Simulation summary

| Crystal | System | Method | Remark | Result |
|---|---|---|---|---|
| gaseous CHF2CFCHF2 | - | ωB97M-V//ωB97X-D3(BJ) | not checked against measurements | AEA 2.06 eV |
| gaseous Li(O2CH) | name: (formato)lithium | PBE0-D3(BJ)//ωB97X-D3(BJ) | not checked against measurements; more diffuse functions might bind the anion more | AEA 0.30 eV; vertical photodetachment energy of the anion 0.33 eV |
| gaseous Si(CF3)F2 | name: difluoro(trifluoromethyl)silicon | ωB97M-V//ωB97X-D3(BJ) | - | AEA 2.82 eV |
| gaseous Ir(PF3) | name: (trifluorophosphine)iridium | r2SCAN-D4//ωB97X-D3(BJ) | not checked against measurements; includes a large, rough spin-orbit shift; a ground state's spin is unsure | AEA 1.23 eV; vertical photodetachment energy of the anion 1.41 eV |
| gaseous GeH3(OH) | name: hydroxygermane | CCSD(T)//ωB97X-D3(BJ) | not checked against measurements; the ion is at best metastable | AEA -0.77 eV; vertical photodetachment energy of the anion 0.64 eV |
| gaseous Ge(tBu)Cl2 | name: (tert-butyl)dichlorogermanium | ωB97M-V//ωB97X-D3(BJ) | not checked against measurements | AEA 2.88 eV |
| gaseous BCl(NH3) | name: amminechloroboron | CCSD(T)//ωB97X-D3(BJ) | not checked against measurements; the ion is at best metastable; a dipole-bound anion wouldn't show in this basis | EA_ad (anion is a loosely bound fragment complex) -0.06 eV |
| gaseous NbF | name: niobium monofluoride | CCSD(T)//ωB97X-D3(BJ) | not checked against measurements; a ground state's spin is unsure | AEA 1.05 eV; vertical photodetachment energy of the anion 1.07 eV |